{"formula": "non-crystalline HfO2 with 6.7 surface OH groups per square nanometer", "case": "reaction O-H* + HfCp(OMe)3 → O-Hf(C5H5)(OMe)2* + MeOH (HfCp(OMe)3 = (cyclopentadienyl)trimethoxohafnium) at a full inhibitor layer of aniline (bound by aniline + OH* → C6H6N* + H2O; 4.2 per nm²), less one molecule per cell,, 1.19 nm² supercell, gas pressure 10 Pa", "xc": "transition-state theory on r²SCAN+rVV10", "remark": "not checked against measurements; from a constrained structure, not a true saddle; one patch of a glass that a learned potential made; the top may be a constrained point on the way into the layer; with estimated vibrations", "log10 of the net rate per site in s⁻¹, ignoring competing reactions (150 °C)": 0.6, "log10 of the net rate per site in s⁻¹, ignoring competing reactions (250 °C)": 0.0, "log10 of the net rate per site in s⁻¹, ignoring competing reactions (350 °C)": -1.5}